Simulation summary

compound	system	functional	remark	standard-state Gibbs free energy change (25 °C) [kJ/mol]
aqueous conversion of [Hf(H2PO4)2(H2O)6]²⁺ (square antiprismatic, singlet, ligand bound by 2 phosphoryl O, protonated at phosphoryl O ×4) to [Hf(H2PO4)2(H2O)5]²⁺ (square antiprismatic, singlet, ligand bound by 3 phosphoryl O, protonated at phosphoryl O ×4)	balanced by liquid water; ligand, in any protonation state: phosphate	ωB97M-V/SMD//B3LYP-D4 with 12 explicit outer waters and a learned potential's vibrations	not checked against measurements; unsure by about 10 kJ/mol	29.0
aqueous conversion of [TiO(C2H3O2)2(OH)2]²⁻ (octahedral, singlet, ligand bound by 3 carboxyl O) to [TiO(C2H3O2)2(OH)2(H2O)]²⁻ (octahedral, singlet, ligand bound by 2 carboxyl O)	balanced by liquid water; ligand, in any protonation state: acetate	ωB97M-V/SMD//B3LYP-D4 with 12 explicit outer waters and a learned potential's vibrations	not checked against measurements; unsure by about 10 kJ/mol	7.0
aqueous conversion of [Pb(H3SiO4)(OH)(H2O)2] (seesaw, singlet, ligand bound by 1 O, protonated at O ×3) to [Pb(H2SiO4)(H2O)] (trigonal pyramidal, singlet, ligand bound by 2 O, protonated at O ×2)	balanced by liquid water; ligand, in any protonation state: silicate	ωB97M-V/SMD//B3LYP-D4 with no outer waters	not checked against measurements	11.0
aqueous conversion of [Pt(C6H5N3)(OH)4(H2O)] (octahedral, singlet, ligand bound by 1 ring N, protonated at ring N) to [Pt(C6H4N3)(OH)3(H2O)2] (octahedral, singlet, ligand bound by 1 ring N)	balanced by liquid water; ligand, in any protonation state: benzotriazole	ωB97M-V/SMD//B3LYP-D4 with 12 explicit outer waters and a learned potential's vibrations	not checked against measurements; unsure by about 10 kJ/mol	1.0
aqueous conversion of [Bi(C2H4NO2)2(H2O)3]⁺ (roughly pentagonal bipyramidal, singlet, ligand bound by 2 amine N and 2 carboxyl O) to [Bi(C2H4NO2)(C2H5NO2)(OH)(H2O)3]⁺ (pentagonal bipyramidal, singlet, ligand bound by 1 amine N and 2 carboxyl O, protonated at amine N)	balanced by liquid water; ligand, in any protonation state: glycinate	LC-ωPBE-D3(BJ)/SMD//B3LYP-D4 with no outer waters	not checked against measurements	16.0
aqueous conversion of [La(C2O4)(OH)(H2O)5] (dodecahedral, singlet, ligand bound by 2 carboxyl O) to [La(C2O4)(OH)(H2O)4] (capped octahedral, singlet, ligand bound by 2 carboxyl O)	balanced by liquid water; ligand, in any protonation state: oxalate	ωB97M-V/SMD//B3LYP-D4 with 12 explicit outer waters and a learned potential's vibrations	not checked against measurements; unsure by about 10 kJ/mol	26.0
aqueous conversion of [Sn(C2H9N2)(OH)(H2O)3]²⁺ (roughly square pyramidal, singlet, ligand bound by 1 amine N, protonated at amine N) to [Sn(C2H9N2)(OH)(H2O)2]²⁺ (seesaw, singlet, ligand bound by 1 amine N, protonated at amine N)	balanced by liquid water; ligand, in any protonation state: ethylenediamine	r2SCAN-D4/SMD//B3LYP-D4 with no outer waters	not checked against measurements	-6.8
aqueous conversion of [Cu(C6H18N4)]⁺ (roughly tetrahedral, singlet, ligand bound by 4 amine N) to [Cu(C6H18N4)(H2O)]⁺ (tetrahedral, singlet, ligand bound by 3 amine N)	balanced by liquid water; ligand, in any protonation state: triethylenetetramine	r2SCAN-D4/SMD//B3LYP-D4 with no outer waters	not checked against measurements	31.2
aqueous conversion of [Zr(C6H10NO4)(OH)(H2O)2] (capped octahedral, singlet, ligand bound by 2 alcohol O, 1 amine N and 1 carboxyl O) to [Zr(C6H11NO4)(OH)2(H2O)] (pentagonal bipyramidal, singlet, ligand bound by 1 alcohol O, 1 alcohol OH, 1 amine N and 1 carboxyl O, protonated at coordinated alcohol O)	balanced by liquid water; ligand, in any protonation state: bicinate	PBE0-D3(BJ)/SMD//B3LYP-D4 with no outer waters	not checked against measurements	2.3
aqueous conversion of [Ni(C3H4N2)3(H2O)3]²⁺ (octahedral, triplet, ligand bound by 3 ring N, protonated at ring N ×3) to [Ni(C3H4N2)3(H2O)2]²⁺ (square pyramidal, triplet, ligand bound by 3 ring N, protonated at ring N ×3)	balanced by liquid water; ligand, in any protonation state: imidazole	LC-ωPBE-D3(BJ)/SMD//B3LYP-D4 with no outer waters	not checked against measurements	5.8